Q: What does r²SCAN+rVV10 give for the etch step *MoF + *F → MoF2(g) (the Mo is an adatom, and takes F from the terrace) on Mo(110) with 0.9 F/nm² on the terrace (1.12 nm² surface cell) (remark: not checked against measurements; a higher saddle may lie on the way)?
A: The barrier height is 0.67 eV and the reverse reaction barrier with the products still adsorbed is 0.24 eV.

Task: estimate the a collision-limit estimate on CCSD(T)//PBE0-D3(BJ) result for the gas-phase reaction InMe(NMe2)2 → InMe(NMe2) + NMe2 (remark: not checked against measurements).
Answer: maximum possible log10 k∞ at 200 °C, k∞ in s⁻¹ -8.1, maximum possible log10 k∞ at 300 °C, k∞ in s⁻¹ -3.3 and maximum possible log10 k∞ at 400 °C, k∞ in s⁻¹ 0.1

Q: What does ωB97X-D3(BJ) give for gaseous RhCp(CO)2⁺ (doublet, cation of: dicarbonyl(cyclopentadienyl)rhodium)?
A: The shortest central atom–ligand distance d(Rh–C) is 1.963 Å, the longest Rh–C distance from the central atom to a ligand is 2.248 Å, the angle between two Rh–C bonds is 96 ° and the C–Rh–Cp(centroid) is 129 °.

Q: What does RPBE//r²SCAN+rVV10 give for the reaction Ga(OCH3)* + F* + CH3OH(g) → Ga(OCH3)2* + HF(g) at a top Ga atom (originally bonded to 3 F and 2 O) on fluorinated β-Ga2O3(010), θ(F) = 11.6 nm⁻² (1.37 nm² surface cell) (remark: not checked against measurements; the surface is metastable, as it has a lower form)?
A: The reaction energy for uptake of the ligand is 0.25 eV.

Task: estimate the DD-PBE0 result for oxygen interstitial (O_i) in amorphous In-Ga oxide with In:Ga = 3:1 (site whose q = 0 relaxed structure is a peroxide, cation distances 2.04 Å (Ga) and 2.14 Å (In) for one O, 2.16, 2.32 and 2.40 Å (all In) for the other) (remark: a learned potential made the glass; not checked against measurements, and a related check on crystals missed; one site in one model).
Answer: (0/-2) level's depth below the conduction band minimum 0.79 eV and (0/-2) level relative to the valence band maximum 2.24 eV

Task: estimate the harmonic transition-state theory on rev-vdW-DF2 result for the reaction RhCl(CO)2* → RhCl(CO)* + CO* on Al/Rh-terminated RhAl(110) (remark: this method missed its lab check on barriers; it probably has a faster way to split).
Answer: log10(k_f/s⁻¹) at 200 °C 11.0, log10(k_f/s⁻¹) at 300 °C 11.3, log10(k_f/s⁻¹) at 400 °C 11.6, log10 of the reverse rate constant in s⁻¹ at 300 °C, per site at unit coverages 4.8 and log10 of the reaction probability per gas-surface collision at 300 °C 0.0

Task: estimate the RPBE at r²SCAN's lattice result for the niobium-silicon pair (Nb_Hf–Si_Hf) in monoclinic HfO2 (charge +1, C1 symmetry, local vibrational mode: the highest of 2, mainly a stretch of O-Si) (remark: its lab check passed, but had no case like this).
Answer: mode frequency (harmonic) 929 cm^-1

Task: estimate the HSE06 at r²SCAN's lattice result for the aluminum-carbon pair (Al_Si–C_i) in 4H-SiC [P6_3mc] (4H polytype, charge 0, Cs symmetry, local vibrational mode: the 2nd highest of 2, in a phonon gap) (remark: its lab check passed, but had no case like this).
Answer: mode frequency (harmonic) 724 cm^-1

Q: What does scalar-relativistic Hartree-Fock give for an isolated I⁰–Hg⁰ atom pair (lowest-energy state found, with respect to the isolated atoms) (remark: not checked against measurements)?
A: The interatomic potential at 0.9 Å is 580.7 eV, the interatomic potential at 1 Å is 370.4 eV, the interatomic potential at 1.1 Å is 237.1 eV, the interatomic potential at 1.2 Å is 153.3 eV, the interatomic potential at 1.3 Å is 100.2 eV and the interatomic potential at 1.4 Å is 66.22 eV.

Q: What does r²SCAN-D4//ωB97X-D3(BJ) give for the Br⁻ + HfBr2⁺ ion-pair channel of gas-phase HfBr3 under electron impact (remark: not checked against measurements)?
A: The thermodynamic energy threshold E_thr at 0 K is 8.65 eV.

Q: What does optB88-vdW//rev-vdW-DF2 give for Ta(NH)Br* → TaNBr* + H* on the N-terminated ε-TaN(10-11) surface (remark: this method puts whole depositions too far uphill)?
A: The reaction energy with each species adsorbed separately is -0.66 eV.

Q: What does HSE06+rVV10 on r²SCAN+rVV10 geometries give for single Mo atom on freestanding pristine hexagonal bilayer SiO2 (remark: the same calculation in r2SCAN+rVV10 missed its lab check)?
A: The binding energy at the most stable site, relative to the free atom (positive = bound) is 0.16 eV and the E_TS (through-sheet penetration, free atom = 0) is 1.04 eV.

Task: estimate the transition-state theory on CCSD(T)//PBE0-D3(BJ) result for the gas-phase reaction Ir(iPr-amd)(CO)2 + H2 → IrH(CO)2 + HiPr-amd (iPr-amd: N,N'-diisopropylacetamidinato) (remark: not checked against measurements; the saddle lies below the separated products; oxidative addition wasn't searched).
Answer: lg(k′/s⁻¹) at 200 °C and 100 Pa coreactant partial pressure, pseudo-first-order -10.5, lg(k′/s⁻¹) at 300 °C and 100 Pa coreactant partial pressure, pseudo-first-order -6.8 and lg(k′/s⁻¹) at 400 °C and 100 Pa coreactant partial pressure, pseudo-first-order -4.8

Task: estimate the transition-state theory on r²SCAN+rVV10 result for the reaction O-H* + AlCl3 → O-AlCl2* + HCl on amorphous SiO2 surface bearing 4.1 OH groups per nm² (lateral cell area 1.45 nm², under 10 Pa of gas) (remark: this method missed its lab check on sticking probabilities; one patch of a glass that a learned potential made; the slab has a lower form).
Answer: log10(k_rev/s⁻¹) at 250 °C 12.2 and log10 of the reactive sticking probability at 250 °C 0.0

Task: estimate the RPBE ΔSCF on r²SCAN+rVV10 geometries result for a C atom (bonded to H, O and 2 C) of intact adsorbed AlMe2(OiPr) on bare Ir(111) (coverage 0.98 per nm²) (remark: its lab check passed, but had no case like this; partly dissociated, with a bond stretched by over 18%).
Answer: C 1s BE (vs. E_F, one-point calibration to experiment) 285.63 eV

Q: What does scalar-relativistic CCSD(T) give for an isolated pair of neutral Ca and As atoms (lowest electronic state found, relative to the separate atoms) (remark: not checked against measurements)?
A: The interatomic potential at 0.5 Å is 1213.1 eV, the interatomic potential at 0.6 Å is 668.5 eV, the interatomic potential at 0.7 Å is 405.1 eV, the interatomic potential at 0.8 Å is 262.3 eV, the interatomic potential at 0.9 Å is 173.8 eV and the interatomic potential at 1 Å is 115.4 eV.

Task: estimate the r²SCAN result for polar orthorhombic (Pca21) Hf0.5Zr0.5O2 with N on 3.12% of the anion sites and compensating vacancies on 1.56% of the O sites ((001) film at +2% biaxial strain, one quasi-random Hf16Zr16O61N2 cell, single domain, axis 1 the long one and 3 along the polarization as counted from fluorite) (remark: not checked against measurements).
Answer: effective piezoelectric coefficient d33,f of a clamped film along the film normal -4.69 pm/V

Task: estimate the HSE06 ΔSCF on r²SCAN+rVV10 geometries result for a C atom (in C9H24HfN3; bonded to 3 H and C; one of 3 alike) of the adsorbed product of the step O-H* + Hf(NEtMe)4 → O-Hf(NEtMe)3* + HNEtMe on hydroxylated m-ZrO2(-111) slab with 4.5 bridge-bonded OH per nm² of surface (adsorbed at a surface density of 0.75 × 10¹⁴ per cm²) (remark: its lab check passed, but had no case like this; the product may have lower forms).
Answer: E_B(C 1s) (adsorbate-free surface E_vac = 0, calibrated to one experimental line) 289.56 eV

Q: What does r²SCAN-D4//ωB97X-D3(BJ) give for the gas-phase reaction HfI4 + SiH(NH2)3 → HfHI3 + SiI(NH2)3 (second reactant: a molecular model of a hydride on nitride; surface modeled: silicon nitride) (remark: not checked against measurements)?
A: The enthalpy of reaction at 298 K is 95.4 kJ mol⁻¹.

Task: estimate the HSE06 result for an N dangling bond (backed by three Ga) with S in place of the N near the interface of SiO2 on the polar faces of GaN (at a depth of 1.0 Å in GaN, measured from interface 2 between its N face (000-1) and SiO2) (remark: one site in one model; not checked against measurements).
Answer: passivation reaction energy (negative if exothermic) exchanging atoms with orthorhombic S8 and N2 molecules (Fermi level at mid-gap of GaN) -1.61 eV

Task: estimate the TASK on r²SCAN geometries result for c-Si (Fd-3m) at a substitutional Bi doping level of 9.2×10²⁰ cm⁻³ (atomic fraction 1.85%) (neutral dopants arranged periodically, fixed undoped r2SCAN cell, without spin-orbit interaction) (remark: not checked against measurements).
Answer: shift of the lowest split CBM level upon doping -0.112 eV, spectral weight carried by the lowest level arising from the conduction-band-edge splitting 90 %, shift of the second-lowest split CBM level upon doping 0.421 eV and CB-edge spectral weight in the 2nd-lowest split level 8 %

Task: estimate the ωB97M-V//r²SCAN+rVV10 result for O2 adsorbed on bare Cu2O(111) (coverage 0.81 per nm², intact) (remark: not checked against measurements).
Answer: binding energy to the surface (negative if bound) 0.52 eV

Task: estimate the ωB97M-V//ωB97X-D3(BJ) result for the gas-phase dissociation BH2(SMe)⁺ → BH2 + SMe⁺ (remark: not checked against measurements).
Answer: D(0 K) 4.33 eV

Task: estimate the PBEsol result for intergranular aluminum vacancy transport in CsCl-type RuAl along the Σ3 (112)[1-10] symmetrical tilt boundary (remark: not checked against measurements; not relaxed in its magnetic state).
Answer: defect segregation energy, E_seg, from the RuAl bulk to the boundary (negative for attraction) -1.21 eV

Q: What does ωB97M-V//ωB97X-D3(BJ) give for the gas-phase dissociative electron attachment e⁻ + GaMe2(PH3) → GaMe(PH3) + CH3⁻ (remark: not checked against measurements)?
A: The thermodynamic energy threshold E_thr at 0 K is 1.43 eV.

Task: estimate the HSE06 on r²SCAN geometries result for an O atom (bonded to 3 In and 1 Ga at 1.97 to 2.37 Å) in amorphous phase of In-Ga-Zn-O with 2:2:1 cation stoichiometry (defect-free quenched configuration #8) (remark: such values missed their lab check; a learned potential made the glass).
Answer: C_Q(¹⁷O) -1.29 MHz

Task: estimate the r²SCAN+rVV10//rev-vdW-DF2 result for NHNH_ads on rhodium (211) (remark: the same calculation in rev-vdW-DF2 missed its lab check on binding energies; the slab's lower magnetic state isn't used).
Answer: adsorption free energy in the harmonic approximation at 200 °C and 10 Pa -1.66 eV, adsorption free energy in the harmonic approximation at 300 °C and 10 Pa -1.38 eV and adsorption free energy in the harmonic approximation at 400 °C and 10 Pa -1.11 eV

Q: What does r²SCAN-D4/SMD//B3LYP-D4 give for Si–C bond cleavage in the SiC or SiCO cluster model Si(OH)3-C(SiH3)3 by HF in aqueous solution (plus 3 explicit H2O, etchant conc. 1 M, proceeding associatively) (remark: this method missed its lab check; no saddle was found, so a constrained structure stands in for it)?
A: The Gibbs energy of the second transition state relative to the separated reactants (Si-C breaks, 25 °C) is 91.5 kJ/mol.

Task: estimate the scalar-relativistic r²SCAN result for an isolated Cl⁰–Tc⁰ atom pair (lowest-energy spin-unrestricted solution found).
Answer: ⟨S²⟩ value at R = 1.2 Å 0.00, ⟨S²⟩ value at R = 1.3 Å 6.01, ⟨S²⟩ value at R = 1.4 Å 6.01, ⟨S²⟩ value at R = 1.5 Å 6.02, ⟨S²⟩ value at R = 1.6 Å 6.02 and ⟨S²⟩ value at R = 1.8 Å 6.02

Task: estimate the r²SCAN-D4//ωB97X-D3(BJ) result for the gas-phase dissociation In(MeCp)Me → InMe + MeCp (remark: not checked against measurements).
Answer: D_0 1.18 eV

Q: What does transition-state theory on r²SCAN+rVV10 give for a single Al adatom at a B step (with a triangular microfacet) of Al(111) (remark: this method missed its lab check on barriers; the prefactor is assumed, and may be tenfold off; only a scale, as the barrier is under 3 kT)?
A: The single-path rate of adatom descent at the step via atomic exchange at 25 °C is 6.5e+11 s⁻¹, the single-path rate of adatom descent at the step via atomic exchange at 100 °C is 9.1e+11 s⁻¹, the single-path rate of adatom descent at the step via atomic exchange at 250 °C is 1.4e+12 s⁻¹ and the single-path rate of adatom descent at the step via atomic exchange at 400 °C is 1.7e+12 s⁻¹.

Task: estimate the rev-vdW-DF2 result for an R-type MoSe2 homobilayer midway between the AbA BcB and AbA CaC registries (P = 0.5 GPa along the layer normal, ABC notation starting at the bottom, uppercase for anion sites) (remark: not checked against measurements; sensitive to the choice of valence shells).
Answer: total energy (enthalpy under pressure) referenced to AbA BcB stacking 20.86 meV per unit cell and d_int (distance between the layers' facing atomic planes) 3.207 Å